Compound	Symmetry	Theory	Remark	Result
orthorhombic Ni2SiO4	Pnma	Boltzmann equation in r²SCAN+U	without scattering by spins	κ_L,max/κ_L,min at 300 K from the r²SCAN+U phonon BTE 1.79; lattice thermal conductivity along the least conductive direction at 300 K (BTE, r2SCAN+U) 8.70 W/m-K; κ_l,avg (300 K, phonon BTE, r2SCAN+U) 12.43 W/m-K
O′3-type Na3Co2SbO6	-	Boltzmann equation in r²SCAN+U	without scattering by spins	κ_L,max/κ_L,min at 300 K from the r²SCAN+U phonon BTE 1.61; lattice thermal conductivity along the least conductive direction at 300 K (BTE, r2SCAN+U) 5.42 W/m-K; average lattice thermal conductivity at 300 K (r2SCAN+U) 7.30 W/m-K
orthorhombic NiTeO3	Pnma	Boltzmann equation in r²SCAN+U	without scattering by spins	κ_L,max/κ_L,min at 300 K from the r²SCAN+U phonon BTE 1.10; lattice thermal conductivity along the least conductive direction at 300 K (BTE, r2SCAN+U) 4.39 W/m-K; κ_l,avg (300 K, phonon BTE, r2SCAN+U) 4.56 W/m-K; orientationally averaged lattice contribution to the thermal conductivity for a crystallite size of 20 nm at 300 K (DFT+U, r2SCAN functional) 2.3 W/m-K
Cr2O(PO4)	C2/c	Boltzmann equation in r²SCAN+U	without scattering by spins	κ_L,max/κ_L,min at 300 K from the r²SCAN+U phonon BTE 1.90; lattice thermal conductivity along the least conductive direction at 300 K (BTE, r2SCAN+U) 4.93 W/m-K; κ_l,avg (300 K, phonon BTE, r2SCAN+U) 6.48 W/m-K; orientationally averaged lattice contribution to the thermal conductivity for a crystallite size of 50 nm at 300 K (DFT+U, r2SCAN functional) 4.3 W/m-K